crystal, space group, system, functional, remark, result
NiAl12, "Im-3, #204", "(001) facet, 11.2 Å thick", DFT-HSE06, doubtful, density of states within about 0.2 eV of the Fermi energy 0.335 states/eV per atom
HfTiN2, R-3m, "O substituting for N, 1 in 14", DFT-PBEsol, -, density of states within about 0.4 eV of the Fermi energy 0.398 states/eV per atom
Pd15AuIn4, "P4/mmm, #123", "neutral Au antisite on the Pd site (AuPd) (site 1 of 6), 40-atom host supercell, chemical potentials taken from the elemental phases", DFT-r2SCAN, doubtful, E_form -0.16 eV
CuGaCl2I2, "P1, #1", "Se-on-Cl substitution (SeCl) (site 1 of 2), 1 out of 12", r2SCAN+D4, -, calculated maximum gap around the Fermi energy 2.034 eV; calculated ε(lowest unoccupied) − ε(highest occupied) 0.334 eV
pyrite-type SnO2, -, "Ir-on-Sn substitution (IrSn), 1 out of 8", DD-r2SCANH, -, net μ_spin per cell 1.001 μ_B
Sn2Si9C, "P3m1, #156", "P-on-Si substitution (PSi) (site 6 of 9), 1 out of 27", DFT-r2SCAN, -, density of states within about 0.4 eV of the Fermi energy 0.207 states/eV per atom
Mg2SeTe, "P3m1, #156", -, DFT-HSE06, -, calculated band gap 2.65 eV
BaAgBiS3, P21/m, "neutral Ba-on-Bi antisite, 24-atom cell, from the pure elements", optB88-vdW, doubtful: it includes the strain energy of another functional's geometry, E_form -2.66 eV
gamma-InSe, "R3m, #160", "Cu-on-Se substitution (CuSe) (site 1 of 2), 1 out of 14", SevenNet-l3i5 (machine-learned potential), doubtful: it includes the strain energy of another functional's geometry, substitutional energy 2.75 eV
Mg2Zn3SSe4, "R3m, #160", "neutral Mg-site vacancy (VMg) (site 2 of 2), 40-atom host supercell, chemical potentials taken from the elemental phases", r2SCAN+D3(BJ), -, E_form 5.30 eV
InAl2Sb3, "Cc, #9", -, MACE-MPA-0 (machine-learned potential), -, formation energy from the elements -0.15 eV/atom
Ga2Se2Te, "I41md, #109", "In-on-Ga substitution (InGa), 1 out of 12", DFT (LDA), doubtful: it includes the strain energy of another functional's geometry, substitutional energy 0.22 eV